Compound; Symmetry; Case; Method; Substitution energy [eV]
MgTiPt6; P4/mmm; Nb substituting for Ti, 1 in 4; SOGGA; 0.63
Sc2FeRh5B2; P4/mbm; Zr replacing Sc, 1 in 8; PET-OMat-S (machine-learned potential); 0.19
molybdenum triboride; R-3m; C replacing B, 1 in 24; DFT-PBEsol; 1.11
La2Pd3ZnSn4; C222; Pt replacing Pd (5-fold site), 1 in 9; DFT-r2SCAN; -0.37